Simulation summary

Calculations on InGaPSb (R3m) with DFT-PBEsol yield an average volume per atom of 27.1 Å³ per atom. With DFT-PBE, we obtain for SnAl2HfO6 (P4/mmm) a conduction-band effective mass of 0.49 m₀.